| Compound | Symmetry | Case | experimental value | Theory | Remark | Result |
|---|---|---|---|---|---|---|
| CaZnOSe | #186 | on the lattice of CaZnOS | - | HSE06 | - | calculated Eg (direct) 3.456 eV |
| LiAlSe₂ | #115 | - | - | PET-MAD-S 1.6 (machine-learned potential) | without LO-TO splitting | ω_max(Γ) 436 1/cm |
| GdCo₂Si₂ | #123 | on the lattice of GdIr2Si2 | - | r2SCAN | - | mean density of states in a window of roughly ±0.4 eV centred on EF 0.636 states/eV per atom; spin polarization P close to the Fermi level 16.35 %; highest spin magnetic moment among all atomic sites 7.198 μB |
| AlBN₂ | #8 | -0.75% biaxial strain in the (001) plane | - | r²SCAN+rVV10 | - | energy relative to the unstrained structure 1.955 meV atom⁻¹; mean in-plane normal stress in the tension-positive convention -4.313 GPa |
| Ba₂CdWO₆ | #87 | - | - | PBEsol | - | stiffness matrix element C33 210.7 GPa; stiffness matrix element C44 22.56 GPa; νH 0.369; longitudinal acoustic velocity (polycrystalline average) 4.854 km s⁻¹; polycrystalline shear wave velocity 2.213 km s⁻¹; Debye temperature derived from elastic moduli 305.6 K |
| Cu3SbS4 | P-43m | - | Cu3SbS4 (I-42m): formation enthalpy = -200 kJ/mol (298 K, EMF) | LDA | - | formation energy from the elements -0.3 eV per atom |
| TaNi | #123 | on the lattice of TaPd | - | r²SCAN+rVV10 | - | net spin moment 0.1 Bohr magnetons per atom |
| YAuO₂ | #166 | - | - | WC | - | mean atomic volume 16 A^3/atom |